According to MN12-SX, ordered AlP0.25As0.75 (P-4m2) has a calculated lowest direct bandgap of 2.206 eV.